Calculations on Cd3 Mg1 Se7 Zn3 [R3m] with PET-OMat-S (machine-learned potential) yield an elastic stiffness constant C44 of 16.54 GPa, a Poisson's ratio (Hill) of 0.323, a vL (polycrystal) of 3.863 km s⁻¹, an aggregate shear-wave velocity VS of 1.977 km s⁻¹ and a Debye temperature from elastic wave velocities of 220.5 K.